Crystal	Space group	System	Functional	E_vac − EF [eV]
TaCoSi	Pnma	(013) surface, no spin	DFT-PBEsol	4.53